ZnCdS2 (I-42d)
functional: GGA-PBEsol
static relative permittivity: 9.6